Task: estimate the r2SCAN result for planar-constrained hexagonal h-Al0.67Sc0.33N with 16.7% of the cations replaced by Ga (clamped to the wurtzite phase's (0001) plane at -1% biaxial strain, one quasi-random Al24Sc16Ga8N48 cell) (remark: not checked against measurements).
Answer: lattice constant a 3.240 Å and lattice constant c 4.660 Å

Task: estimate the r2SCAN+rVV10 result for the zinc-blende phase of AlN in which calcium substitution for 18.8% of the cations is compensated by vacancies on 6.25% of the nitrogen sublattice (stress-free, one quasi-random Al39Ca9N45 cell) (remark: not checked against measurements).
Answer: lattice constant a 4.531 Å

Task: estimate the r2SCAN result for Mg/Hf co-substituted wurtzite GaN with cation-site fractions of 8.33% Mg and 8.33% Hf ((0001) film at 0% biaxial strain, one quasi-random Ga40Mg4Hf4N48 cell) (remark: not checked against measurements).
Answer: lattice constant a 3.235 Å and lattice constant c 5.201 Å

Task: estimate the r2SCAN result for Er-doped polar orthorhombic HfO2 (Pca2₁) with Er on 6.25% of cation sites and charge-compensating vacancies on 1.56% of O sites ((111) film at -2% biaxial strain, one quasi-random Hf30Er2O63 cell) (remark: not checked against measurements).
Answer: lattice constant a 5.208 Å, lattice constant b 5.010 Å and lattice constant c 5.065 Å

Task: estimate the r2SCAN result for lanthanum-doped wurtzite Al0.83Sc0.17N (12.5% of cation sites) (stress-free, one quasi-random Al34Sc8La6N48 cell) (remark: not checked against measurements).
Answer: lattice constant a 3.300 Å and lattice constant c 5.144 Å

Task: estimate the PBEsol result for rock salt AlN with Hf on 4.17% of the cation sites and C on 4.17% of the anion sites (stress-free, one quasi-random Al46Hf2C2N46 cell) (remark: not checked against measurements).
Answer: lattice constant a 4.085 Å

Q: What does r2SCAN give for beryllium-doped wurtzite ZnO (25% of cation sites) ((0001) film at +1% biaxial strain, one quasi-random Zn36Be12O48 cell) (remark: not checked against measurements)?
A: The lattice constant a is 3.128 Å and the lattice constant c is 4.944 Å.

Task: estimate the r2SCAN result for erbium-doped wurtzite GaN (50% of cation sites) (stress-free, one quasi-random Ga24Er24N48 cell) (remark: not checked against measurements).
Answer: lattice constant a 3.529 Å and lattice constant c 5.256 Å